reaction Mo(N(CH3)2)4* → Mo(N(CH3)2)3* + N(CH3)2* on Si-terminated tetragonal MoSi2(112) precovered with 4.8 I per nm², surface cell area 1.65 nm² / harmonic transition-state theory on rev-vdW-DF2 (remark: this method missed its lab check on clean surfaces' barriers; the surface itself rearranges; the layer rearranges into a higher form than its reference, and a lower one may exist; any barrier to entering the layer is left out; only an estimate, as no saddle converged; may be too fast, as any rise to the separated fragments isn't counted) / log10 of the reactive uptake coefficient at 300 °C, excluding site blocking by the layer: -7.1
reaction Co(EtCp)2* → Co(cyclo[C(CHCH3)CHCHCHCH])(EtCp)* + H* on Co(0001) / optB88-vdW//rev-vdW-DF2 (remark: this method puts whole depositions too far uphill; an adsorbate's ring lies on the surface, and has nearly left its metal) / ΔE_rxn (species adsorbed separately): -0.67 eV
amorphous In-Ga-Zn-O (In:Ga:Zn = 10:1:1), O atom (bonded to 3 In and 1 Zn; 3.31 Å from the defect) at an O vacancy (charge 0; the missing O was bonded to 4 In; nearest metals In at 1.7 Å, In at 2.0 Å, In at 2.5 Å, In at 2.9 Å and Zn at 3.7 Å) / HSE06 on r²SCAN geometries (remark: such values missed their lab check; a learned potential made the glass) / C_Q (e²qQ/h) of ¹⁷O: -1.60 MHz
InMe3 adsorbed on Si(111), with one OH on each top Si atom, non-dissociative adsorption, θ = 0.87 nm⁻² / r²SCAN+rVV10 (remark: an idealized termination; at best metastable, as a reacted form is lower in r2SCAN+rVV10) / E_def(surface): 0.15 eV / distortion energy of the adsorbate, E_dist,ads: 0.08 eV / interaction energy of the strained adsorbate and surface in the distortion/interaction analysis: -1.05 eV / non-local van der Waals contribution to the adsorption energy: -0.31 eV
2×1-reconstructed Si(001) with all other surface sites terminated by Cl, reaction F* + H* → HF(g) (recombinative desorption) at the two atoms of one dimer (Si-F and Ge-H), 2.36 nm² supercell / HSE06-D3(BJ)//r²SCAN+rVV10 (remark: not checked against measurements) / reaction energy ΔE with the products at infinite separation: 2.65 eV / energy of reaction to the adsorbed products, without desorption: 2.33 eV / desorption energy of the gas-phase product: 0.32 eV
aluminum nitride, calcium substitutional on aluminum complexed with interstitial hydrogen, ground-state structure at each charge state q / DFT-r2SCAN (remark: not checked against measurements) / minimum principal component of the elastic dipole tensor for q = 0 (positive = expansive): 15.3 eV / P2 (q = 0), elastic dipole tensor eigenvalue with P1 ≤ P2 ≤ P3 (positive for expansion): 19.8 eV / largest eigenvalue of the defect force-dipole tensor at charge 0 (positive when the defect expands the lattice): 19.8 eV
bare Ni(111), ordered monolayer of the phosphonic acid C2H7O3P (R-PO(OH)2 → RPO3H* + ½ H2, R = ethyl), 4.81 molecules per nm², 1 per cell / optB88-vdW on rev-vdW-DF2 geometries (remark: this kind of calculation missed its lab check; such changes were mostly too negative; noisy by about 0.05 eV) / WF shift vs. uncoated substrate: -1.24 eV
the reaction Si2H6* → 2 SiH3* on Si-terminated IrSi(011) (axes b < a < c) precovered with 4.4 PF3 per nm², 1.57 nm² cell / optB88-vdW//rev-vdW-DF2 (remark: the same calculation in rev-vdW-DF2 missed its lab check on clean surfaces' barriers; only an estimate, as no saddle converged; further bonds break past the saddle) / activation energy from the adsorbed reactant: 1.52 eV / transition-state energy relative to the gas-phase reactant: 1.04 eV
pristine titanium (0001) substrate, Cl atom (bonded to 3 Ti of the surface) of the adsorbed product of the step MoCl5 → MoCl4* + Cl*, adsorbate coverage of 0.84 per nm² / RPBE ΔSCF on r²SCAN+rVV10 geometries (remark: its lab check passed, but had no case like this; the product may have lower forms) / binding energy of the Cl 2p3/2 photoemission line (zero at the Fermi level, calibrated using one measured line): 199.62 eV
amorphous Zn2SiO4 network, reaction Si-O + H2 → Si-H + H-O of one molecule with one Si-O bond, one representative bond, r = 1.68 Å, attacked atom Si (neighbors O ×4), leaving atom O (neighbors Si ×1, Zn ×3, angles to the bond 87°/108°/108°) / transition-state theory on r²SCAN+rVV10 (remark: not checked against measurements; a learned potential made the glass; other bonds change too; may be several orders of magnitude too high; the search is unsure in glasses with a metal; reducing the cations instead may be far more favourable; the highest of 2 saddles; no tunnelling or back reaction) / log₁₀ k (k in s⁻¹, from the reactant complex, 25 °C): -28.1 / log₁₀ of the pseudo-first-order rate constant per bond in s⁻¹, in equilibrium with gas at 1 bar and 25 °C: -36.3
AlP (space group F-43m) doped with 7.6×10²⁰ cm⁻³ S occupying 3.12% of the P sublattice, neutral dopants in a periodic supercell, undoped r2SCAN lattice parameters, without SOC / LAK on r²SCAN geometries (remark: the same calculation in HSE06 missed its lab check) / calculated change in the gap between the host-like VBM and CBM on doping: 0.018 eV
β-gallia, sulfur substitutional on oxygen complexed with a sulfur substitutional on oxygen, +1 charge state, spin-1/2, at O sites with 3 and 3 Ga neighbors at average distances of 1.91 and 1.91 Å respectively, near-Ci symmetry / PBEsol on HSE06 geometries (remark: this charge is never the stable one) / sum of Ga atomic spin populations: 0.11 electrons / sum of O atomic spin populations: 0.21 electrons / sum of S atomic spin populations: 0.68 electrons